First-principles data

Formula, Symmetry, Method, Atomic volume [Å³/atom]
AsBaHfO8P, "Cm, #8", r2SCAN, 15.3
NiPtSn2, "P4mm, #99", r2SCAN, 18.2
Au6GeIn2Sn7Sr4, "I-42m, #121", r2SCAN, 25.3
AsGeMgP, "I2_12_12_1, #24", PBEsol, 23.3
In3Se4, "Fd-3m, #227", PET-MAD-S 1.6 (machine-learned potential), 27.7
AlCaPdSi2, "I-4m2, #119", PBEsol, 17.2
MgSTe3Zn3, "Pm, #6", TPSSh, 27.2
CoFe2, "I4/mmm, #139", SevenNet-l3i5 (machine-learned potential), 11.7